{"formula": "Zr2SiGeO8", "sg": "I-4m2, no. 119", "case": "(110) in-plane biaxial strain of +1%", "xc": "rMGGAC", "computed smallest direct gap [eV]": 5.578}
{"formula": "La2In2Se5S", "sg": "Cm, no. 8", "xc": "r2SCAN+D3(BJ)", "remark": "without LO-TO splitting", "highest zone-center phonon frequency [cm-1]": 260}